At the WC level, BaCuAgVS4 [C2] (remark: doubtful: it includes the strain energy of another functional's geometry) shows a BaAg2VS4–BaCu2VS4 mixing energy (I222 endmembers as reference) of -5.940 meV/atom.